DFT results

Crystal, Case, Method, Remark, E_kin of the remaining atoms at the final time step (180 fs) [eV], end-of-run PE gain (after 180 fs) [eV], Total energy absorbed by the damping that represents the bulk at the final time of 180 fs [eV]
graphite(0001) slab, "one impact of a neutral 14 eV Ar atom, incidence angle 45° from the surface normal, impact parameters 1.42 and 0.43 Å to two top-layer C atoms, slab at 0 K", r2SCAN molecular dynamics, "one trajectory, not a mean", 3.97, 2.59, 1.53